Computed values

BEEF-vdW, on RPBE's structures predicts that the (100) surface of Sr2NiSi (Cmcm) (slab: large) has an adsorption energy of O by BEEF-vdW of -1.79 eV.
BEEF-vdW, on RPBE's structures gives the (111) face of tau-boride Ti2Co21B6 an adsorption energy of O by BEEF-vdW of -0.98 eV.